Computed values

1. interstitially incorporated Mo in amorphous Nb₂O₅, q = +6, EF = Eg/2 above the VBM, average of the lowest-energy sites of all cells: DD-PBE0 on r2SCAN geometries (remark: not checked against measurements; a learned potential made the glass) solution energy (against a free Mo atom) -11.27 eV
2. RuAl [Pm-3m], carbon trapped by the ruthenium vacancy, C adjacent to 2 Al and 3 Ru, E_f(vacancy) included, reference states: C(diamond) for the solute, pure Ru for the removed atom: r2SCAN+rVV10 on rescaled r2SCAN geometries (remark: not checked against measurements; a site further from the vacancy may bind it more) solution energy (without zero-point energy) 3.08 eV
3. IrSi [Pnma], C trapped at a vacancy of Si, C next to 4 Ir, including the vacancy's formation, C taken from CH4 with release of H2, removed Si referred to the pure element: RPBE on rescaled r2SCAN geometries (remark: not checked against measurements) solution energy (without zero-point energy) 5.34 eV, solution energy (with zero-point energy from r2SCAN) 4.78 eV
4. single interstitial Ga atom in a-SiBCN:H with 8% H, q = +3, EF = Eg/2 above the VBM, average of the lowest-energy sites of all cells: r2SCAN (remark: not checked against measurements; the glass is a bond-switching model; the guest binds to a flaw of the glass in some cells; the glass settled further in some cells) solution energy (against bulk Ga) 2.65 eV, solution energy (against a free Ga atom) -0.19 eV
5. MoSi2 [I4/mmm], Ti on Si's site, rich limits set by the pure elements or spontaneous vacancies, ignoring other compounds: RPBE on r2SCAN geometries (remark: not checked against measurements; may not be converged with the cell's size) solution energy (Mo-rich, Ti from bulk Ti) 0.20 eV, solution energy (Si-rich, Ti from bulk Ti) 0.89 eV
6. HfN [Fm-3m], interstitial Al: PBEsol on r2SCAN geometries (remark: not checked against measurements; it pushes an atom of N off its site) solution energy (against bulk Al) 9.38 eV
7. WN [Pm-3m], substitutional Co on the W site, chemical potentials bounded by the elemental phases or spontaneous vacancy formation, competing compounds not considered: PBEsol on r2SCAN geometries (remark: not checked against measurements) solution energy (W-rich, Co from bulk Co) 2.23 eV, solution energy (N-rich, Co from bulk Co) 1.14 eV
8. V2N [P-31m], Ru on V's site: optB86b-vdW on r2SCAN geometries (remark: not checked against measurements) solution energy (against bulk Ru and bulk V) 2.03 eV
9. NiSi [Pnma], phosphorus trapped by the silicon vacancy, 6 Ni and 2 Si around P, counting Si vacancy formation relative to pure Si, P supplied by PH₃ with loss of H₂: PBEsol on rescaled r2SCAN geometries (remark: not checked against measurements) solution energy (without zero-point energy) 0.12 eV, solution energy (with zero-point energy from r2SCAN) -0.05 eV
10. ZrN [Fm-3m], substitutional Zn on the N site: r2SCAN (remark: not checked against measurements) solution energy (against bulk Zn and N2) 6.64 eV
11. compacted amorphous SiO₂, one NO molecule, most stable location in one simulation box, center-to-nearest-atom distance in undisturbed glass: 2.85 Å, shortest contact: N···O 2.70 Å: rev-vdW-DF2 on r2SCAN+rVV10 geometries (remark: not checked against measurements; the glass is a bond-switching model; the search can miss sites where the gas takes an electron or reacts) solution energy (from the free gas, negative if bound) -0.20 eV
12. Rh [Fm-3m], interstitial S atom, lowest-energy site, S coordinated by 6 Rh, relative to gas-phase S₂: RPBE on rescaled r2SCAN geometries (remark: not checked against measurements) solution energy (without zero-point energy) 1.29 eV, solution energy (with zero-point energy from r2SCAN) 1.35 eV
13. amorphous SiBCN with 8% H (modelled as Si28B24N54C8H10), one N2 molecule, at one cell's lowest site, centred 3.09 Å from the nearest atom of the undisturbed glass, closest contact N to H 2.66 Å: r2SCAN+rVV10 (remark: not checked against measurements; the glass is a bond-switching model; bonds of the glass change; for the intact gas, which may also react with the glass; counted from a lower form of the glass) solution energy (from the free gas, negative if bound) -0.33 eV, zero-point correction to the solution energy 0.03 eV
14. an extra Mg atom in organosilicate glass (SiCOH) with CH2 as a quarter of its bridges, charge 0, mean over cells' lowest sites: HSE06 on r2SCAN geometries (remark: not checked against measurements; the glass is a bond-switching model) solution energy (against a free Mg atom) -0.61 eV
15. an extra Al atom in amorphous CaMgSi2O6, charge +3, Fermi level at mid-gap, mean over cells' lowest sites: DD-PBE0 on r2SCAN geometries (remark: not checked against measurements; a learned potential made the glass) solution energy (against a free Al atom) -7.22 eV
16. Cu [Fm-3m], Si on Cu's site: PBEsol on r2SCAN geometries (remark: not checked against measurements) solution energy (against bulk Si) -0.42 eV